Calculated properties

formula, system, functional, remark, lower limit of log10 of the uptake-rate ratio Mo(110)/SiO2 at 150 °C, "upper bound of log_10(r_Mo(110)/r_SiO2), r = uptake rate, at 150 °C"
"pair of bare Mo(110) and, as its reference, amorphous SiO2 with 4.1 OH/nm²", "initial uptake of Mo(CO)6 after the inhibitor pivalic acid (100 Pa; a full layer wherever it stays), precursor gas at 10 Pa", transition-state theory on r2SCAN+rVV10 (no better than guessing on published processes), "this method missed its lab check on sticking probabilities; first steps on ideal surfaces, not a film's selectivity; one patch of a glass that a learned potential made; the limits are for a further step that takes 1 s or no time; the slab has a lower form; this approach missed its lab check on selectivity; uptake on Mo(110) is rough", -9.3, 3.5